DFT results

Q: What does LDA on r2SCAN+rVV10 geometries give for an isolated slab of 6 cation layers cleaved from bulk rutile TiO2 (P42/mnm) along the (110) plane (p(2×1), clean surfaces, 1 substitutional Ca at Ti sites with 1 O vacancy per 38 Å² cell, dopants in the middle of the film) (remark: not checked against measurements)?
A: The solution energy (taking up rock-salt CaO and giving off rutile TiO2) is 1.363 eV per Ca and the magnitude of the dopant-induced change in the vacuum potential step across the slab is 0.36 eV.

Task: estimate the r2SCAN on r2SCAN+rVV10 geometries result for a free-standing (001) film of 6 cation layers cut from monoclinic (P21/c) ZrO2 (2×1 cell, bare, doped with 1 Ca for Zr and 1 O vacancy per 54 Å² cell, dopants in the middle layers) (remark: not checked against measurements; the doped film is only metastable).
Answer: dopant solution energy per Ca atom, rock-salt CaO consumed and monoclinic ZrO2 released 1.091 eV per Ca and magnitude of the dopant-induced change in the vacuum potential step across the slab 0.44 eV